Simulation summary

1. gas-phase reaction HfCp2Cl2 + NH3 → HfCpCl2(NH2) + CpH: transition-state theory on ωB97M-V//PBE0-D3(BJ) (remark: not checked against measurements; the barrier from the reactants' complex may be much higher) log10 of the pseudo-first-order rate constant in s⁻¹ at 100 Pa of co-reactant and 200 °C -12.2, log10 of the pseudo-first-order rate constant in s⁻¹ at 100 Pa of co-reactant and 300 °C -9.6, log10 of the pseudo-first-order rate constant in s⁻¹ at 100 Pa of co-reactant and 400 °C -7.8
2. gas-phase reaction SeMe2 + NH3 → SeMe(NH2) + CH4: transition-state theory on ωB97M-V (remark: not checked against measurements; the program warned about an electronic state; the barrier from the reactants' complex may be much higher) log10 of the pseudo-first-order rate constant in s⁻¹ at 100 Pa of co-reactant and 200 °C -37.6, log10 of the pseudo-first-order rate constant in s⁻¹ at 100 Pa of co-reactant and 300 °C -30.4, log10 of the pseudo-first-order rate constant in s⁻¹ at 100 Pa of co-reactant and 400 °C -25.4
3. gas-phase reaction Si(NMe2)4 + H2O → Si(NMe2)3(OH) + HNMe2: transition-state theory on PBE0-D3(BJ) (remark: not checked against measurements; the barrier from the reactants' complex may be much higher) log10 of the pseudo-first-order rate constant in s⁻¹ at 100 Pa of co-reactant and 200 °C -9.1, log10 of the pseudo-first-order rate constant in s⁻¹ at 100 Pa of co-reactant and 300 °C -7.1, log10 of the pseudo-first-order rate constant in s⁻¹ at 100 Pa of co-reactant and 400 °C -5.7
4. gas-phase reaction Ir(iPr-amd)(chd) + NH3 → Ir(NH2)(chd) + HiPr-amd, chd: 1,3-cyclohexadiene, iPr-amd: N,N'-diisopropylacetamidinato: transition-state theory on r2SCAN-D4//ωB97M-V (remark: not checked against measurements; the saddle lies below the separated products; the barrier from the reactants' complex may be much higher) log10 of the pseudo-first-order rate constant in s⁻¹ at 100 Pa of co-reactant and 200 °C -1.8, log10 of the pseudo-first-order rate constant in s⁻¹ at 100 Pa of co-reactant and 300 °C -1.2, log10 of the pseudo-first-order rate constant in s⁻¹ at 100 Pa of co-reactant and 400 °C -0.8
5. gas-phase reaction Mo(NEt2)6 + NH3 → Mo(NH2)(NEt2)5 + HNEt2: transition-state theory on ωB97M-V//PBE0-D3(BJ) (remark: not checked against measurements; a species has a lower, rearranged form; the barrier from the reactants' complex may be much higher) log10 of the pseudo-first-order rate constant in s⁻¹ at 100 Pa of co-reactant and 200 °C -31.7, log10 of the pseudo-first-order rate constant in s⁻¹ at 100 Pa of co-reactant and 300 °C -25.9, log10 of the pseudo-first-order rate constant in s⁻¹ at 100 Pa of co-reactant and 400 °C -21.7
6. gas-phase reaction Fe(iPr-amd)2 + NH3 → Fe(NH2)(iPr-amd) + HiPr-amd, iPr-amd: N,N'-diisopropylacetamidinato: transition-state theory on ωB97M(2)//PBE0-D3(BJ) (remark: not checked against measurements; the saddle lies below the separated products; the reactants first form a complex; the barrier from the reactants' complex may be much higher) log10 of the pseudo-first-order rate constant in s⁻¹ at 100 Pa of co-reactant and 200 °C 0.3, log10 of the pseudo-first-order rate constant in s⁻¹ at 100 Pa of co-reactant and 300 °C 2.1, log10 of the pseudo-first-order rate constant in s⁻¹ at 100 Pa of co-reactant and 400 °C 2.2
7. gas-phase reaction WCl6 + HF → WFCl5 + HCl: transition-state theory on ωB97M(2)//PBE0-D3(BJ) (remark: not checked against measurements; the barrier from the reactants' complex may be much higher) log10 of the pseudo-first-order rate constant in s⁻¹ at 100 Pa of co-reactant and 200 °C -6.0, log10 of the pseudo-first-order rate constant in s⁻¹ at 100 Pa of co-reactant and 300 °C -4.3, log10 of the pseudo-first-order rate constant in s⁻¹ at 100 Pa of co-reactant and 400 °C -3.1
8. gas-phase reaction MgCp2 + H2O → MgCp(OH) + CpH: transition-state theory on ωB97M(2)//PBE0-D3(BJ) (remark: not checked against measurements; the saddle lies below the separated products; the barrier from the reactants' complex may be much higher) log10 of the pseudo-first-order rate constant in s⁻¹ at 100 Pa of co-reactant and 200 °C 0.1, log10 of the pseudo-first-order rate constant in s⁻¹ at 100 Pa of co-reactant and 300 °C 0.7, log10 of the pseudo-first-order rate constant in s⁻¹ at 100 Pa of co-reactant and 400 °C 1.1
9. gas-phase reaction ScEt3 + NH3 → ScEt2(NH2) + C2H6: transition-state theory on PBE0-D3(BJ) (remark: not checked against measurements; the reactants first form a complex; the barrier from the reactants' complex may be much higher; at the collision or kT/h limit) log10 of the pseudo-first-order rate constant in s⁻¹ at 100 Pa of co-reactant and 200 °C 7.0
10. gas-phase reaction SnI4 + HF → SnFI3 + HI: transition-state theory on PBE0-D3(BJ) (remark: not checked against measurements; the barrier from the reactants' complex may be much higher) log10 of the pseudo-first-order rate constant in s⁻¹ at 100 Pa of co-reactant and 200 °C -6.1, log10 of the pseudo-first-order rate constant in s⁻¹ at 100 Pa of co-reactant and 300 °C -4.4, log10 of the pseudo-first-order rate constant in s⁻¹ at 100 Pa of co-reactant and 400 °C -3.2
11. gas-phase reaction Sb(OMe)3 + NH3 → Sb(NH2)(OMe)2 + MeOH: transition-state theory on PBE0-D3(BJ) (remark: not checked against measurements; the barrier from the reactants' complex may be much higher) log10 of the pseudo-first-order rate constant in s⁻¹ at 100 Pa of co-reactant and 200 °C -2.7, log10 of the pseudo-first-order rate constant in s⁻¹ at 100 Pa of co-reactant and 300 °C -1.9, log10 of the pseudo-first-order rate constant in s⁻¹ at 100 Pa of co-reactant and 400 °C -1.3
12. the gas-phase reaction Sn(OtBu)4 + H2S → Sn(OtBu)3(SH) + tBuOH: transition-state theory on ωB97M-V//PBE0-D3(BJ) (remark: not checked against measurements; the barrier from the reactants' complex may be much higher) log10 of the pseudo-first-order rate constant in s⁻¹ at 100 Pa of co-reactant and 200 °C -1.7, log10 of the pseudo-first-order rate constant in s⁻¹ at 100 Pa of co-reactant and 300 °C -1.0, log10 of the pseudo-first-order rate constant in s⁻¹ at 100 Pa of co-reactant and 400 °C -0.5
13. gas-phase reaction MoCpH(CO)3 + NH3 → MoCp(NH2)(CO)3 + H2: transition-state theory on CCSD(T)//PBE0-D3(BJ) (remark: not checked against measurements; the barrier from the reactants' complex may be much higher) log10 of the pseudo-first-order rate constant in s⁻¹ at 100 Pa of co-reactant and 200 °C -28.2, log10 of the pseudo-first-order rate constant in s⁻¹ at 100 Pa of co-reactant and 300 °C -22.8, log10 of the pseudo-first-order rate constant in s⁻¹ at 100 Pa of co-reactant and 400 °C -19.0
14. gas-phase reaction Ta(OMe)5 + HF → TaF(OMe)4 + MeOH: transition-state theory on PBE0-D3(BJ) (remark: not checked against measurements; the reactants first form a complex; a lower saddle may have been missed; the barrier from the reactants' complex may be much higher) log10 of the pseudo-first-order rate constant in s⁻¹ at 100 Pa of co-reactant and 200 °C 5.9, log10 of the pseudo-first-order rate constant in s⁻¹ at 100 Pa of co-reactant and 300 °C 5.2, log10 of the pseudo-first-order rate constant in s⁻¹ at 100 Pa of co-reactant and 400 °C 4.8
15. gas-phase reaction ReF6 + H2O → ReF5(OH) + HF: transition-state theory on r2SCAN-D4//PBE0-D3(BJ) (remark: not checked against measurements; spin-orbit coupling is treated only roughly; the barrier from the reactants' complex may be much higher) log10 of the pseudo-first-order rate constant in s⁻¹ at 100 Pa of co-reactant and 200 °C -4.0, log10 of the pseudo-first-order rate constant in s⁻¹ at 100 Pa of co-reactant and 300 °C -2.9, log10 of the pseudo-first-order rate constant in s⁻¹ at 100 Pa of co-reactant and 400 °C -2.1
16. gas-phase reaction Rh(C5Me5)(chd) + H2 → RhH(chd) + C5Me5H, chd: 1,3-cyclohexadiene: transition-state theory on r2SCAN-D4//PBE0-D3(BJ) (remark: not checked against measurements; the saddle lies below the separated products; oxidative addition wasn't searched) log10 of the pseudo-first-order rate constant in s⁻¹ at 100 Pa of co-reactant and 200 °C -16.2, log10 of the pseudo-first-order rate constant in s⁻¹ at 100 Pa of co-reactant and 300 °C -11.5, log10 of the pseudo-first-order rate constant in s⁻¹ at 100 Pa of co-reactant and 400 °C -8.6
17. gas-phase reaction GeEt4 + H2S → GeEt3(SH) + C2H6: transition-state theory on PBE0-D3(BJ) (remark: not checked against measurements; the barrier from the reactants' complex may be much higher) log10 of the pseudo-first-order rate constant in s⁻¹ at 100 Pa of co-reactant and 200 °C -17.1, log10 of the pseudo-first-order rate constant in s⁻¹ at 100 Pa of co-reactant and 300 °C -13.6, log10 of the pseudo-first-order rate constant in s⁻¹ at 100 Pa of co-reactant and 400 °C -11.1
18. the gas-phase reaction SiMe3(NC4H8) + HF → SiMe2F(NC4H8) + CH4, NC4H8: pyrrolidino: transition-state theory on r2SCAN-D4//PBE0-D3(BJ) (remark: not checked against measurements; the barrier from the reactants' complex may be much higher) log10 of the pseudo-first-order rate constant in s⁻¹ at 100 Pa of co-reactant and 200 °C -10.2, log10 of the pseudo-first-order rate constant in s⁻¹ at 100 Pa of co-reactant and 300 °C -8.1, log10 of the pseudo-first-order rate constant in s⁻¹ at 100 Pa of co-reactant and 400 °C -6.6
19. the gas-phase reaction SeH2 + NH3 → SeH(NH2) + H2: transition-state theory on ωB97M(2)//PBE0-D3(BJ) (remark: not checked against measurements; the barrier from the reactants' complex may be much higher) log10 of the pseudo-first-order rate constant in s⁻¹ at 100 Pa of co-reactant and 200 °C -31.7, log10 of the pseudo-first-order rate constant in s⁻¹ at 100 Pa of co-reactant and 300 °C -25.7, log10 of the pseudo-first-order rate constant in s⁻¹ at 100 Pa of co-reactant and 400 °C -21.4
20. gas-phase reaction SiHCl3 + H2O → SiHCl2(OH) + HCl: transition-state theory on CCSD(T)//PBE0-D3(BJ) (remark: not checked against measurements; the barrier from the reactants' complex may be much higher) log10 of the pseudo-first-order rate constant in s⁻¹ at 100 Pa of co-reactant and 200 °C -6.4, log10 of the pseudo-first-order rate constant in s⁻¹ at 100 Pa of co-reactant and 300 °C -4.8, log10 of the pseudo-first-order rate constant in s⁻¹ at 100 Pa of co-reactant and 400 °C -3.7
21. gas-phase reaction SiHMe3 + HF → SiMe3F + H2: transition-state theory on ωB97M(2)//PBE0-D3(BJ) (remark: not checked against measurements; the barrier from the reactants' complex may be much higher) log10 of the pseudo-first-order rate constant in s⁻¹ at 100 Pa of co-reactant and 200 °C -10.2, log10 of the pseudo-first-order rate constant in s⁻¹ at 100 Pa of co-reactant and 300 °C -7.9, log10 of the pseudo-first-order rate constant in s⁻¹ at 100 Pa of co-reactant and 400 °C -6.2
22. gas-phase reaction Se(NEtMe)2 + H2O → Se(NEtMe)(OH) + HNEtMe: transition-state theory on ωB97M-V//PBE0-D3(BJ) (remark: not checked against measurements; the barrier from the reactants' complex may be much higher) log10 of the pseudo-first-order rate constant in s⁻¹ at 100 Pa of co-reactant and 200 °C -11.9, log10 of the pseudo-first-order rate constant in s⁻¹ at 100 Pa of co-reactant and 300 °C -9.5, log10 of the pseudo-first-order rate constant in s⁻¹ at 100 Pa of co-reactant and 400 °C -7.7
23. the gas-phase reaction TaMe5 + NH3 → TaMe4(NH2) + CH4: transition-state theory on CCSD(T)//PBE0-D3(BJ) (remark: not checked against measurements; the barrier from the reactants' complex may be much higher) log10 of the pseudo-first-order rate constant in s⁻¹ at 100 Pa of co-reactant and 200 °C -2.0, log10 of the pseudo-first-order rate constant in s⁻¹ at 100 Pa of co-reactant and 300 °C -1.2, log10 of the pseudo-first-order rate constant in s⁻¹ at 100 Pa of co-reactant and 400 °C -0.7